DFT results

| Formula | Symmetry | System | Functional | Remark | net magnetization [μB/atom] |
|---|---|---|---|---|---|
| CsMnCl3 | Pm-3m | - | GAM | - | 0.0 |
| tetragonal Pb4Fe | No. 124 | - | DFT-HSE06 | - | 0.6 |
| trigonal Al2Co3Si | No. 164 | - | MS1 | - | 0.3 |
| monoclinic IrBa3O6 | No. 12 | -2.4% equibiaxial strain in (010) | DFT-PBEsol | doubtful: two programs disagree under PBEsol | 0.3 |
| Mn6FeGaC2 | Fm-3m | - | DFT-PBEsol | - | 1.5 |
| triclinic C10H22MnN4O16P4 | No. 2 | - | mBJ | - | 0.1 |
| trigonal CoMg2Li9O3 | No. 164 | - | TM | - | 0.1 |
| YLuCr2O8 | I-4m2 | spins ferromagnetic | DFT-r2SCAN | - | 0.2 |
| tetragonal MoRb2OCl5 | No. 107 | same cell size and shape as K2MoOCl5 | LAK | - | 0.1 |
| orthorhombic Mn2Te | No. 63 | - | rVV10 | not the ground state; doubtful: a reported test of magnetic order or of stability may not show what is said of it | 0.3 |
| tetragonal NiLa2O4 | No. 139 | - | PBEsol+SOC | not the ground state | 0.1 |
| orthorhombic NiCo2Rh | No. 25 | - | DFT-PBEsol | - | 1.2 |
| Fe6C3N2 | R-3m | on the lattice of Al6C3N2 | DFT-r2SCAN | - | 1.4 |
| cubic SnAg2Mn | No. 225 | same cell size and shape as MnPd2Sn | DFT-r2SCAN | - | 1.1 |
| trigonal Sn3VSe8 | No. 164 | -2.25% (0001) biaxial strain, out-of-plane dimension fixed | rev-vdW-DF2 | - | 0.1 |
| Cs3MnCl5 | I4/mcm | - | DFT-r2SCAN | - | 0.6 |